First-principles data

r2SCAN predicts that the (3 2 1) surface of CoV3 [Pm-3n] (no spin) has a work function of 4.0 eV.

RPBE predicts that the (1 0 0) surface of rocksalt InTe has a work function of 4.5 eV.

r2SCAN gives the (112) surface of CaAg6Ga2 [P4/mmm] a work function of 4.2 eV.

r2SCAN predicts that the (1 1 0) surface of RhNiP [P4/nmm] (no spin) has a work function of 4.8 eV.

r2SCAN gives the (0001) surface of Ni3Co3Fe [P6_3/m] a work function of 5.0 eV.

r2SCAN predicts that the (0 1 1) surface of CoTi3N [Cmcm] has a work function of 3.9 eV.

r2SCAN+rVV10 predicts that the (10-12) surface of Mn5Si3-type Zr5Si3 has a work function of 3.9 eV.

r2SCAN gives the (1 5 0) surface of InY2Ge2 [Cmmm] a work function of 3.7 eV.

r2SCAN predicts that the (01-15) surface of Ga3Ni4Mn [R-3m] has a work function of 4.4 eV.

r2SCAN+rVV10 predicts that the (103) surface of CaFe2P2 [I4/mmm] (no spin) has a work function of 3.8 eV.

r2SCAN gives the (0 0 1) surface of PdMg2Sc2 [I4/mmm] a work function of 3.0 eV.

r2SCAN predicts that the (110) surface of Cu4AgZn5 [P4/mmm] has a work function of 4.7 eV.

r2SCAN gives the (11-22) surface of Sc5Ge3 [P6_3/mcm] a work function of 3.5 eV.

r2SCAN gives the (1 1 0) surface of Al4Cu3Co [P4/mmm] a work function of 4.7 eV.

r2SCAN predicts that the (013) surface of ZrWMo [Imma] has a work function of 3.9 eV.

r2SCAN+rVV10 predicts that the (1 0 5) surface of Nb2Ti3 [I4/mmm] has a work function of 4.4 eV.

r2SCAN gives the (20-1) surface of Nb2VC2 [C2/m] a work function of 3.9 eV.

r2SCAN gives the (1 1 0) surface of Zn2PtHf [Cmcm] a work function of 3.8 eV.

r2SCAN+rVV10 gives the (10-17) surface of LiSnTe2 [R-3m] a work function of 4.6 eV.

r2SCAN gives the (1 0 0) surface of PbEu3O [Pm-3m] a work function of 2.3 eV.

r2SCAN predicts that the (10-10) surface of MnIr3 [P63/mmc] has a work function of 4.9 eV.

r2SCAN predicts that the (1 1 1) surface of Ru2CeB2 [Fddd] has a work function of 3.0 eV.

r2SCAN predicts that the (2 1 1) surface of SnNa3 [I4/mmm] has a work function of 2.6 eV.

r2SCAN gives the (3 3 2) surface of Hf2Si [I4/mcm] a work function of 4.1 eV.

r2SCAN gives the (1 0 3) surface of In2Mg6Sr [P4/mmm] a work function of 3.5 eV.

r2SCAN gives the (311) surface of PrPt2 [Fd-3m] a work function of 3.1 eV.

RPBE predicts that the (1 0 3) surface of SnIn6Pt2Ce [I4/mmm] has a work function of 3.4 eV.

r2SCAN predicts that the (1 1 2) surface of PtMg2Sm [Cmcm] has a work function of 3.6 eV.

r2SCAN predicts that the (0 1 0) surface of In5Y3 [Cmcm] has a work function of 4.1 eV.

r2SCAN predicts that the (1 0 0) surface of AlHfRh2 [I4/mmm] has a work function of 4.3 eV.

r2SCAN gives the (10-10) surface of C14 Mg2Y a work function of 3.4 eV.

r2SCAN predicts that the (01-15) surface of W4Nb [R-3m] has a work function of 4.7 eV.